DFT results

crystal  space group  theory  formation enthalpy [eV per atom]
ScCu2TlP2  P-3m1  r2SCAN  -0.61
Ca3Y3Pd7  R3  r2SCAN  -0.77
Pt<sub>5</sub>ZnP  P4/mmm, #123  r2SCAN  -0.47
WOsB<sub>4</sub>  P-6m2, #187  r2SCAN  -0.30
LaPt<sub>6</sub>B<sub>2</sub>  R-3m, #166  r2SCAN  -0.73
ScGaS<sub>3</sub>  P-3m1, #164  r2SCAN+rVV10  -1.48
SrSbF<sub>5</sub>  Pbcm, #57  r2SCAN+rVV10  -3.31
CaAu<sub>2</sub>Si<sub>2</sub>  I4/mmm, #139  r2SCAN  -0.51
LiMgAlO<sub>3</sub>  Imm2, #44  r2SCAN  -2.92
K<sub>2</sub>TiF<sub>6</sub> (potassium hexafluorotitanate(IV))  P6<sub>3</sub>mc, #186  r2SCAN  -3.52
CdP<sub>2</sub>O<sub>6</sub> (cadmium metaphosphate)  I-4, #82  LDA  -2.20
YCu<sub>2</sub>  Imma, #74  r2SCAN  -0.24
BaBeS<sub>2</sub>  C2/c, #15  r2SCAN+rVV10  -1.80
cristobalite-type boron arsenate  -  r2SCAN+rVV10  -1.86
LiPaRh<sub>2</sub>  Fm-3m, #225  r2SCAN  -0.58
MoIrPd  P-3m1, #164  r2SCAN  -0.12
AuThN  R-3m, #166  r2SCAN+rVV10  -1.36
LaPtP  I4<sub>1</sub>md, #109  r2SCAN+rVV10  -1.54
Ga3AsTe2  P63/mcm  r2SCAN  -0.28
La<sub>3</sub>InCl<sub>3</sub>  Pm-3m, #221  r2SCAN+rVV10  -1.79
Ru<sub>2</sub>AuAl<sub>3</sub>  P-3m1, #164  r2SCAN  -0.64
YNi<sub>2</sub>Ge<sub>2</sub>  I4/mmm, #139  r2SCAN  -0.72
NaErSe<sub>2</sub>  R-3m, #166  r2SCAN  -1.99
Ca2PbBi2O9  R-3  r2SCAN  -1.65